Simulation summary

Calculations on a Cl atom (bonded to Ta) of intact adsorbed TaCl5 on bare Co(0001) (coverage 1.19 per nm²) with r2SCAN ΔSCF on r2SCAN+rVV10 geometries (remark: not checked against measurements; a charge-transfer final state, so the main line may lie higher) yield a ΔE_B(Cl 2p3/2) + Φ(adsorbate-free surface), relative to the average over 5 Cl bonded to Ta in gaseous TaCl5 of -3.17 eV and a final-state (screening) part of the Cl 2p3/2 shift (relative to Cl bonded to Ta in gaseous TaCl5, a mean over 5 such atoms, after adding the adsorbate-free surface's work function) of -1.99 eV.

With LAK on r2SCAN geometries, we obtain for a Zn atom (bonded to 5 O; to 6 O without the defect; 2.43 Å from the defect) at an O vacancy (charge +2; the missing O was bonded to 2 Ga and 1 Zn; nearest metals Zn at 2.4 Å, Ga at 2.5 Å, Ga at 2.8 Å, Ga at 2.9 Å and Zn at 3.3 Å) in amorphous Ga-Zn mixed oxide with a molar Ga-to-Zn ratio of 2:1 (remark: such values missed their lab check; a learned potential made the glass) a ⁶⁷Zn quadrupolar coupling constant C_Q of 27.1 MHz.

With HSE06, we obtain for a tantalum–hydrogen defect pair (Ta_Hf–H_i) in ordered Hf0.5Zr0.5O2 (Pc) (polar orthorhombic phase, Hf and Zr in alternate (001) planes, charge -1, spin 1/2, about C1 symmetry, nucleus: H with 1 Ta at 1.82 Å, 1 Zr at 2.02 Å and 1 Hf at 2.44 Å, part of the defect, 1.82 Å from the atom with the most spin) a ¹H isotropic hyperfine coupling constant of -24.9 MHz, a ¹H dipolar hyperfine coupling T (A∥ = a_iso + 2T) of 7.83 MHz, a spin density integrated over the atom's Voronoi cell of 0.047 electrons, a local s-channel spin population (PAW-sphere projection) of -0.006 electrons and a net p-electron spin within the atom's projector augmented-wave sphere of 0.001 electrons.

With r²SCAN, we obtain for a sulfur–tantalum defect pair (S_O–Ta_Hf) in monoclinic HfO2 (O site (3 × Hf, 2.04–2.14 Å), q = +1) (remark: such values missed their lab check, which had only other elements; the frozen core may make Hf's shifts 10 to 20% too large) an initial-state Hf 4f core-level binding-energy shift relative to the perfect crystal, averaged over 2 atoms 3.0 Å from the defect center of 0.29 eV, an initial-state chemical shift of the hafnium 4f binding energy for one atom 3.3 Å from the centre of the defect, referenced to the perfect lattice of 0.36 eV, an initial-state chemical shift of the hafnium 4f binding energy for one atom 3.4 Å from the centre of the defect, referenced to the perfect lattice of 0.12 eV and an initial-state chemical shift of the hafnium 4f binding energy for one atom 4.3 Å from the centre of the defect, referenced to the perfect lattice of 0.34 eV.

Calculations on a 4-layer stack of WSi2N4 in AbBcBbA BcCaCcB CaAbAaC BcCaCcB stacking (sites lettered from the bottom, anions in capitals) with rev-vdW-DF2 (remark: not checked against measurements) yield an a (fixed at the monolayer value) of 2.909 Å, an electrostatic potential of the top vacuum region relative to the bottom one of 139.6 mV and a 2D sheet polarization normal to the plane (positive toward the top) of 1.236 pC/m.

With r2SCAN+rVV10, we obtain for the reaction NH2(surface) + 1/2 Br2(g) → Br(surface) + 1/2 N2(g) + H2(g) on AlN(10-10):NH2,H (one NH2 per top Al, one H per top N) with 2.2 NH2 nm⁻² → Br (0.93 nm² surface cell) (remark: not checked against measurements) a cumulative average reaction energy up to this coverage, starting from zero of -0.47 eV.

Calculations on the surface step chd* → cyclo[CH2CHCHCHCHCH]* + H* on the Ru(0001) surface carrying 7.9 preadsorbed CO per nm² (1.02 nm² cell, chd: 1,3-cyclohexadiene) with harmonic transition-state theory on r2SCAN+rVV10//rev-vdW-DF2 (remark: the same calculation in rev-vdW-DF2 missed its lab check on clean surfaces' barriers; any barrier to entering the layer is left out; may be too fast, as any rise to the separated fragments isn't counted) yield a log10(s_r) at 300 °C, with s_r the reactive sticking coefficient without blocking by the layer of 0.0.

With r2SCAN+rVV10, we obtain for hydroxylated α-Al2O3(1-102), with 4.1 terminal OH and 4.1 bridging OH per nm², after adsorbing 4.9 HF per nm² (1.22 nm² surface cell) (remark: the starting surface has a lower form) an average Bader charge on added H atoms coordinated to 1 O of 0.64 e and a mean H-O bond distance for added H coordinated to 1 O of 0.988 Å.

Calculations on the reaction Co(tmeda)Cl2* → Co(CH3N(CH3)CH2CHN(CH3)CH3)Cl2* + H* on Si-terminated CoSi2(111) precovered with 8.1 H per nm² (1.49 nm² cell, tmeda: tetramethylethylenediamine) with r2SCAN+rVV10//rev-vdW-DF2 (remark: the same calculation in rev-vdW-DF2 missed its lab check on clean surfaces' barriers; the layer has a lower arrangement that the search missed; the barrier may be too low, as DFT didn't follow the whole path) yield a transition-state energy relative to the gas-phase reactant of -0.10 eV.

Calculations on the reaction HCOOH* → CHOH* + O* on Mo(321) precovered with 2.4 (Cp) per nm² (1.67 nm² cell) with r2SCAN+rVV10//rev-vdW-DF2 (remark: the same calculation in rev-vdW-DF2 missed its lab check on clean surfaces' barriers; the layer has a lower arrangement that the search missed; the clean surface's cell may differ in width) yield a change in transition-state energy from the clean surface, with both energies relative to the gas of -0.04 eV.

With PBEsol ΔSCF on r2SCAN geometries, we obtain for an aluminum–gallium defect pair (Al_Ti–Ga_Ti) in rutile TiO2 (P42/mnm) (charge -2, atom: O with 1 Ti at 1.85 Å, 1 Al at 1.89 Å and 1 Ga at 1.97 Å, 1.9 Å from the defect) (remark: such values missed their lab check) an O 1s core-level shift (CLS) referenced to the ideal bulk crystal of 0.06 eV.

Calculations on the reaction Si2H6* → 2 SiH3* on Si-terminated tetragonal MoSi2(112) precovered with 4.0 N(CH3)2 per nm² (surface cell area 1.24 nm²) with rev-vdW-DF2 (remark: the barrier may be too high, as the path starts above the reactants' lowest state) yield a transition-state Si–Si bond length for the bond being broken of 2.63 Å, a magnitude of the imaginary vibrational wavenumber at the saddle point, slab kept rigid of 169 cm^-1, a net Bader charge of the adsorbate at the transition state of -0.02 e and a ΔZPE‡ (forward) of 0.01 eV.